## CuHg2GaTeS3 (Cm)
DFT-r2SCAN results
density: 6.514 g/cm³
mean distance to the nearest neighbour: 2.406 Å
lattice constant a: 8.186 Å
lattice constant b: 7.988 Å
lattice constant c: 7.181 Å
β of the conventional cell: 124.6 °

## titanium cobalt sulfide (Ti2CoS3) (P6_322, No. 182)
DFT-r2SCAN results
remark: not the ground state
density: 4.500 g/cm³
mean distance to the nearest neighbour: 2.489 Å
lattice constant a: 5.998 Å
lattice constant c: 5.941 Å
mean distance from Ti to its 6 nearest neighbours: 2.493 Å
mean distance from Co to its 6 nearest neighbours: 2.487 Å

## CaPd2As4 (I4/mmm)
DFT-r2SCAN results
density: 5.786 g/cm³
mean distance to the nearest neighbour: 2.568 Å
lattice constant a: 7.615 Å
lattice constant c: 5.470 Å
mean distance from As to its 4 nearest neighbours: 2.466 Å

## hafnium scandium titanium phosphide (HfSc3Ti4P4) (I4mm, No. 107)
DFT-r2SCAN results
density: 5.302 g/cm³
mean distance to the nearest neighbour: 2.645 Å
lattice constant a: 5.256 Å
lattice constant c: 14.25 Å
mean distance from Sc to its 5 nearest neighbours: 2.731 Å
mean distance from Hf to its 5 nearest neighbours: 2.726 Å